When Zn replacing In in bixbyite In2O3 (charge +1, spin 1, on the In site with 6 O at a mean 2.19 Å, about C2 symmetry, nucleus: In with 6 O at 2.15 to 2.26 Å, 2.26 Å from the atom with the most spin, mean of 2 alike) is calculated with DD-PBE0 on HSE06 geometries (remark: a lower, rearranged state exists), the quadrupolar coupling constant C_Q of ¹¹⁵In is 169 MHz and the integrated spin magnetization in the atom's Voronoi volume is -0.005 electrons.